Calculated properties

MACE-MPA-0 (machine-learned potential) predicts that a substitutional erbium impurity at the magnesium site in ilmenite-type magnesium metagermanate (site fraction 1/8) has a substitution energy of -1.25 eV. MS-PBEl predicts that a substitutional selenium impurity at the chlorine site (next to 5 Ag and 1 Na) in NaAg2Cl3 [I4/mmm] (site fraction 1/15) has a substitution energy of 1.23 eV. DFT (PBEsol) predicts that a substitutional bismuth impurity at the tellurium site in BaH2TeO2F4 [Pmn2_1] (site fraction 1/4) has a substitution energy of 0.76 eV. rev-vdW-DF2 predicts that Br substituting for Te (site 8 of 8) in TiHf2NbTe8 [P1] (1 in 16) has a substitution energy of -0.71 eV. hybrid DFT (HSE06) gives C substituting for B in AlB2-type MgB2 [P6/mmm] (1 in 48) (remark: doubtful: it includes the strain energy of another functional's geometry) a substitution energy of 0.01 eV. DFT (PBEsol) predicts that a substitutional lanthanum impurity at the yttrium site in tetragonal yttrium disilicide (site fraction 1/10) has a substitution energy of -0.22 eV. DFT (PBEsol) predicts that Se substituting for O (next to 2 Ge and 1 Ti) in TiGeO4 [Pmc21] (1 in 16) has a substitution energy of 3.08 eV. DFT (PBEsol) predicts that As substituting for Ge (next to 4 Ir and 2 Pt) in Ir3PtGe4 [Pm] (1 in 16) has a substitution energy of 0.16 eV. DFT (LDA) predicts that Cu substituting for Mg in Mg2In9Sn [P4/mmm] (1 in 4) (remark: doubtful: it includes the strain energy of another functional's geometry) has a substitution energy of 0.66 eV. hybrid DFT (HSE06) gives a substitutional platinum impurity at the cadmium site in Cu2CdSiS4 [Pmn2_1] (site fraction 1/4) (remark: doubtful: it includes the strain energy of another functional's geometry) a substitution energy of 2.47 eV. SevenNet-l3i5+D3(BJ) (machine-learned potential) gives a substitutional tungsten impurity at the ruthenium site (site 1 of 3) in Ru2Ge3 [P-4c2] (site fraction 1/16) a substitution energy of 1.31 eV. hybrid DFT (HSE06) predicts that a substitutional niobium impurity at the antimony site (site 1 of 2) in Sc4Sb3Se [Cmmm] (site fraction 1/12) has a substitution energy of 4.44 eV. DFT (r2SCAN) gives a substitutional cadmium impurity at the indium site in MgLaAgIn [F-43m] (site fraction 1/8) a substitution energy of 0.24 eV. PET-MAD-S 1.6 (machine-learned potential) gives Ga substituting for Al (site 1 of 3) in TiAl5 [C2/m] (1 in 30) a substitution energy of 0.13 eV. DFT (LDA) predicts that a substitutional lead impurity at the molybdenum site in Ti3Mo3Al2 [R32] (site fraction 1/12) (remark: doubtful: it includes the strain energy of another functional's geometry) has a substitution energy of 0.75 eV. hybrid DFT (HSE06) predicts that a substitutional hydrogen impurity at the oxygen site (5-fold site) in Ca2ZrO4 [Pbam] (site fraction 1/16) has a substitution energy of 6.13 eV.